With DFT (LDA), we obtain for AlB2-type vanadium diboride (P6/mmm) (uniaxial strain ε = +1.5% along [0001]) a density of electronic states g(E) within roughly 0.2 eV on either side of the Fermi level of 0.404 states/eV per atom, a ⟨vF⟩ of 4.951 10⁵ m/s, an E_strained − E_unstrained of 2.479 meV/atom and a tension-positive uniaxial stress of 7.219 GPa.
Calculations on CaWO₄ (calcium wolframate) (P2/c) with GW (G0W0@HSE06) yield a theoretical band gap of 5.84 eV.
Calculations on Pb4SnSe2Te3 (R3m) with DFT-HSE06 yield a theoretical band gap of 0.71 eV.
Calculations on GaNiPt₂ (P4/mmm) with DFT-HSE06 yield an average volume per atom of 13.9 Å³ per atom.
With DFT-r2SCAN, we obtain for PdAg₃ (Pm3̄m) (using the Ag₃Cu cell parameters) a lowest optical-branch frequency at the BZ center (negative for an imaginary mode) of 128.8 cm⁻¹.
Calculations on ordered Nb₀.₇₅Ta₀.₂₅ (Fm3̄m) with SOGGA (remark: without LO-TO splitting) yield a highest phonon wavenumber at q = 0 (without LO–TO splitting) of 216 cm⁻¹.
With DFT-r2SCAN, we obtain for NiMg₂N₂ (C2/m) ((001) plane strained biaxially by +1.5%) a longest Ni bond length in the first coordination shell of 1.902 Å and a perpendicular strain ε⊥ along the (001) normal of -0.905 %.
Calculations on TiZn2Ga (P4/mmm) (on the lattice of VZn2Ga) with DFT-HSE06 yield a theoretical band gap of 0.00 eV.
Calculations on In₃MgO (Pm3̄m) with DFT-HSE06 yield a lowest optical-branch frequency at the BZ center (negative for an imaginary mode) of -159.0 cm⁻¹.
Calculations on Al₆P₃SbAs₂ (Cm) with DFT-HSE06 (remark: doubtful) yield an average electron effective mass of 0.32 mₑ.
With DFT (LDA), we obtain for AlCo₂Si₂ (P3̄m1) (ε_biax = +3% in the (0001) plane, all other strains zero) a density of electronic states g(E) within roughly 0.2 eV on either side of the Fermi level of 0.326 states/eV per atom, an E_strained − E_unstrained of 27.54 meV/atom and an average in-plane stress (tensile positive) of 11.59 GPa.
Calculations on Cu₂GeS₂Te (Imm2) with DFT-HSE06 yield an average volume per atom of 21.3 Å³ per atom.